DFT results

BeMgP4Sn2 (I-42m), with the lattice vectors of BeMgSn2As4 by rVV10 (remark: without LO-TO splitting) -> highest-frequency Γ mode without LO–TO splitting 409 cm^-1
F6NbV (I4/mmm), +3% (001) biaxial strain by PBEsol -> volume per atom 16.6 Å^3/atom